First-principles data

crystal	symmetry	theory	theoretical smallest direct gap [eV]
ordered In0.5Ga0.5S	Cm	HSE06+D3(BJ)	2.628